Calculated properties

- InCo3Mn2 in Cmmm: DFT-PBEsol cell volume per atom 12.2 Å³ per atom
- In2ZnHf in C2/m: DFT-HSE06 cell volume per atom 19.9 Å³ per atom
- Ni5Co4 in I4/mmm: DFT-HSE06 magnetic moment per atom 1.30 Bohr magnetons per atom
- HgK4Sb2 in R-3m: DFT-PBEsol bulk elastic modulus 13 GPa
- IrPd5As in P4/mmm: DFT-PBEsol bulk elastic modulus 199 GPa
- AlB3N4 in P-4m2, +2.4% biaxial strain in the (001) plane: DFT-r2SCAN strain along the (001) plane normal -1.256 %
- BiMn2BaAs in I4mm: DFT-r2SCAN (remark: not the ground state; doubtful: it relaxed to a cell whose proportions differ from the given one's by over 8%) cell volume per atom 27.1 Å³ per atom
- Zn2CdHgSe4 in Pmm2: DFT (LDA) (remark: doubtful: the gap is so narrow that the bands may be crossed or inverted) calculated electronic band gap 0.10 eV
- Cu3NaSSe in P3m1: DFT-r2SCAN softest optical mode frequency at q = 0 (negative if unstable) 46.35 cm^-1
- CuNi in Pmmn: AM05 density of states N(E) averaged over approximately EF ± 0.4 eV 1.268 states/eV per atom, electron spin polarization in an energy window around EF -24.83 %, max. atomic spin moment ms 0.259 μB
- C15 Co2Nb in Fd-3m: HSE12s (remark: without LO-TO splitting) highest phonon wavenumber at q = 0 (without LO–TO splitting) 427 cm^-1
- SiGeO4 in Pnc2: DFT-PBEsol average high-frequency dielectric constant 4.014, direction-averaged n(0) 2.003